According to r2SCAN, ScInO<sub>3</sub> (scandium indium oxide) (space group R-3) has an average Sc Bader charge of 2.10 e, an average In Bader charge of 1.95 e and an average O Bader charge of -1.35 e.
According to r2SCAN, intermetallic Ru<sub>4</sub>AgGa<sub>5</sub> (space group P4/mmm) has an average Ru Bader charge of -0.59 e, an average Ag Bader charge of -0.23 e and an average Ga Bader charge of 0.52 e.
According to r2SCAN, SrIr<sub>4</sub>Ga<sub>2</sub>Ge<sub>4</sub> (strontium iridium gallium germanide) (space group I-42m) has an average Sr Bader charge of 1.40 e, an average Ir Bader charge of -1.01 e, an average Ga Bader charge of 0.56 e and an average Ge Bader charge of 0.38 e.
At the r2SCAN+rVV10 level, C6H8BrN3O2 (space group P21/c) shows an average C Bader charge of 0.45 e, an average H Bader charge of 0.10 e, an average O Bader charge of -0.52 e, an average N Bader charge of -0.76 e and an average Br Bader charge of -0.18 e.
At the r2SCAN level, Ba2BiCu2S5 (space group C2/m) shows an average Ba Bader charge of 1.49 e, an average Bi Bader charge of 1.40 e, an average Cu Bader charge of 0.55 e and an average S Bader charge of -1.09 e.
According to r2SCAN+rVV10, As1 Sb1 Te3 (space group Pnma) has an average Sb Bader charge of 0.55 e, an average As Bader charge of 0.22 e and an average Te Bader charge of -0.26 e.
At the r2SCAN+U level, Mn1 O5 P1 Sn1 (space group P-1) shows an average Mn Bader charge of 1.60 e, an average Sn Bader charge of 2.00 e, an average P Bader charge of 3.87 e and an average O Bader charge of -1.49 e.
At the r2SCAN+U level, Sr<sub>3</sub>Fe<sub>2</sub>RhO<sub>9</sub> (strontium iron rhodium oxide) (space group P-3m1) shows an average Sr Bader charge of 1.65 e, an average Fe Bader charge of 1.91 e, an average Rh Bader charge of 1.96 e and an average O Bader charge of -1.19 e.
According to r2SCAN, intermetallic Sc<sub>6</sub>CoRh<sub>5</sub> (space group Cmmm) has an average Sc Bader charge of 1.55 e, an average Co Bader charge of -1.11 e and an average Rh Bader charge of -1.64 e.
At the r2SCAN level, intermetallic Hf<sub>6</sub>AuGa (space group Pm-3) shows an average Hf Bader charge of 0.65 e, an average Au Bader charge of -2.35 e and an average Ga Bader charge of -1.52 e.
At the r2SCAN level, intermetallic Sc<sub>4</sub>IrPd<sub>2</sub>Sn (space group R-3m) shows an average Sc Bader charge of 1.56 e, an average Ir Bader charge of -2.30 e, an average Pd Bader charge of -1.39 e and an average Sn Bader charge of -1.16 e.
At the r2SCAN level, Hf<sub>2</sub>NbSi<sub>2</sub> (hafnium niobium silicide) (space group P4/mbm) shows an average Hf Bader charge of 1.35 e, an average Nb Bader charge of 0.37 e and an average Si Bader charge of -1.54 e.
According to r2SCAN, intermetallic PdCu<sub>5</sub> (space group Amm2) has an average Pd Bader charge of -0.35 e and an average Cu Bader charge of 0.07 e.
According to r2SCAN, NbGe (niobium germanide) (space group P2<sub>1</sub>3) has an average Nb Bader charge of 0.86 e and an average Ge Bader charge of -0.86 e.
According to r2SCAN, Cl1 O5 P1 Rb6 (space group F-43m) has an average Rb Bader charge of 0.83 e, an average P Bader charge of 3.83 e, an average O Bader charge of -1.58 e and an average Cl Bader charge of -0.88 e.
According to r2SCAN+rVV10, RbPtPaS3 (space group Cmcm) has an average Rb Bader charge of 0.82 e, an average Pt Bader charge of -0.25 e, an average Pa Bader charge of 2.21 e and an average S Bader charge of -0.93 e.